Calculated properties

Mo(CO)6 adsorbed on a full inhibitor layer of methanesulfonic acid (bound by MeSO3H + OH* → CH3SO3* + H2O; 3.4 per nm²) on amorphous SiO2 with 4.1 OH per nm² (1.45 nm² cell, gas at 10 Pa) was studied in transition-state theory on HSE06-D3(BJ)//r2SCAN+rVV10 (remark: not checked against measurements; one patch of a glass that a learned potential made; the slab has a lower form; with estimated vibrations), where its log10 of the equilibrium fractional coverage by the intact molecule, ignoring reactions (250 °C) equals -6.9.